Q: What does HSE06 hybrid DFT give for a missing oxygen atom complexed with an aluminum substitutional on lanthanum in hexagonal lanthanum oxide (charge -1, spin 1/2, on the O site with 4 La at a mean 2.39 Å, about Cs symmetry, nucleus: La with 7 O at 2.36 to 2.83 Å, 3.79 Å from the atom with the most spin, mean of 2 alike) (remark: hardly checked against measurements for such a metal; the orbital term is left out, and may be large; the isotropic part lacks core polarization)?
A: The principal ¹³⁹La hyperfine value (smallest in size) is -3.95 MHz, the principal ¹³⁹La hyperfine value (middle in size) is -7.82 MHz and the principal ¹³⁹La hyperfine value (largest in size) is -8.62 MHz.